Mg2GeO4 (Fddd), neutral Ge-site vacancy, 28-atom cell by PBEsol+D3(BJ) => net spin magnetic moment per cell 4 Bohr magnetons, maximum local spin moment 0.750 Bohr magnetons
Zr3Ti2S10 (C2/m) by r2SCAN+D3(BJ) => incompressibility 39 GPa
K3B6O10Cl (R3m), neutral K-site vacancy, 60-atom cell by DFT-HSE06 => calculated max. energy gap near EF 6.944 eV, maximum local spin moment 0.275 Bohr magnetons
Pt2STe3 (C2/m), sheet, 1 layer by rVV10 => E_vac − E_CBM 4.48 eV
CaTeO4 (Pbcn), substitutional N impurity at the O site (next to 2 Te), 1 in 32 by DFT-PBEsol => substitutional energy 4.57 eV
NaAgIn2Te4 (I-42m) by r2SCAN+rVV10 => average volume per atom 35.3 Å³/atom
Ca2LaAg2Ge2 (R-3m) by DFT-PBEsol => electronic density of states near the Fermi level (within about 0.2 eV) 0.383 states/eV per atom, Voigt–Reuss–Hill shear modulus 35.04 GPa, Hill-averaged Young's modulus 84.54 GPa, elastic stiffness coefficient c11 133.2 GPa, elastic stiffness coefficient c12 43.48 GPa, elastic stiffness coefficient c13 26.36 GPa
Ta8HfVB12 (C2/m) by DFT-r2SCAN => enthalpy of formation -0.85 eV atom⁻¹
Y2Zn3Ge (Fmmm), neutral Ne interstitial, 36-atom cell by r2SCAN+rVV10 => electronic density of states near the Fermi level (within about 0.4 eV) 0.432 states/eV per atom
CaTa3O8 (Cm) by DFT-r2SCAN => enthalpy of formation -3.07 eV atom⁻¹
InGa6PN3Sb3 (Cm) by DFT-r2SCAN => average volume per atom 19.1 Å³/atom
TaMoSi (P-62m), (10-10) face, 11.9 Å film by DFT-PBEsol => calculated energy gap 0.00 eV
InSbSnS (R3m), (11-20) surface, 4.8 Å film by HISS+SOC => ionization potential 5.46 eV
Y2C (Fd-3m) by DFT-r2SCAN => electronic density of states near the Fermi level (within about 0.4 eV) 0.775 states/eV per atom
MgRuNiAl (F-43m) by HSEsol => electronic density of states near the Fermi level (within about 0.4 eV) 0.297 states/eV per atom
NiGa4Al (I4/mcm), substitutional Zn impurity at the Ga site, 1 in 16 by DFT-PBEsol (remark: doubtful) => substitutional energy 0.26 eV
ZnSiSb2 (I-42d), (1 1 0) face, 12.8 Å film by DFT-HSE06 => calculated minimum direct band gap 1.111 eV
InGa7P2As6 (Cm), substitutional Bi impurity at the As site (site 3 of 6), 1 in 12 by PET-OMat-S (machine-learned potential) => substitutional energy 1.12 eV
Zr3W3N4 (C2), (100) surface, 7.8 Å film by HSE12s => E_vac − EF 3.45 eV
Ca4Mg (I4/m), (1 0 0) face, 9.6 Å film by DFT-PBEsol => E_vac − EF 2.72 eV
Mn2Fe3Pd3Ni2 (P4mm), substitutional Pt impurity at the Ni site (next to 4 Fe, 4 Mn and 4 Ni), 12.5% Pt by DFT-PBEsol (remark: not the ground state) => electronic density of states near the Fermi level (within about 0.4 eV) 0.884 states/eV per atom, spin polarisation in the vicinity of the Fermi level -45.88 %, net spin magnetic moment per cell 72.97 Bohr magnetons, maximum local spin moment 3.721 Bohr magnetons
La6Ag5Al (Cmmm), (1 0 0) face, 7.9 Å film by DFT-r2SCAN => E_vac − EF 3.03 eV
YScZnIn (F-43m), (1 1 0) face, 10.0 Å film by MS1 => E_vac − EF 3.77 eV
tetragonal Fe2B (I4/mcm) by PBEsol+DMFT => largest screened d-shell local moment in the paramagnetic phase 1.091 Bohr magnetons, max. instantaneous d moment 2.036 Bohr magnetons
ScNi7 (P-6m2), Fe substituting for Ni (site 3 of 3), 1 in 21 by DFT-PBEsol => cell length a 5.051 Å, cell parameter along the c axis 4.103 Å, ⟨dNN⟩ (dopant site, 12-fold coordination) 2.525 Å, relative variation of the volume per atom 0.472 %
Mo2CoAl9 (P1) by r2SCAN+rVV10 => electronic density of states near the Fermi level (within about 0.4 eV) 0.466 states/eV per atom
Cu4Al (P213), substitutional Hg impurity at the Al site, 1 in 8 by DFT-r2SCAN => cell length a 6.285 Å, ⟨dNN⟩ (dopant site, 12-fold coordination) 2.641 Å, relative variation of the volume per atom 1.856 %
SnGeO4 (C2/m), (001) surface, 22.3 Å film by rigid-ion Morse (force field) => surface formation energy 1.04 J m⁻²
Fe5Pd (P2/m) by DFT-r2SCAN => net magnetization 2.44 μB/atom
SnSi3 (P3m1), substitutional Ge impurity at the Si site (site 3 of 9), 1 in 27 by DFT-PBEsol => substitutional energy -0.07 eV
rhombohedral LaCuO3, substitutional Hf impurity at the Cu site, 1 in 8 by PET-OMat-S (machine-learned potential) => substitutional energy -8.32 eV
NaLiTe (Pnma), (0 0 1) face, 8.3 Å film by DFT-HSE06 => surface formation energy 0.34 J m⁻²